Calculated properties

crystal & system & method & remark & C_Q(¹⁷O) [MHz] & EFG asymmetry parameter η \\
\hline
InGaZnO4 in the amorphous phase & O atom (bonded to 1 In, 1 Ga and 1 Zn; 3.04 Å from the defect) at interstitial H (charge -1; as H on metal; nearest metals Zn at 1.7 Å, In at 1.9 Å, Zn at 2.6 Å, Zn at 3.4 Å and Ga at 3.4 Å) & DFT-r2SCAN & such values missed their lab check; a learned potential made the glass; usually not the lowest form at this charge & 3.60 & 0.76 \\